the lithium tantalum selenide LiTaSe3 (R3c, #161) was studied in EV93, where its CBM effective mass equals 0.47 m0. Within PBEsol, Zn3AsBr2Cl (Pm) is found to have a CBM effective mass of 0.18 m0.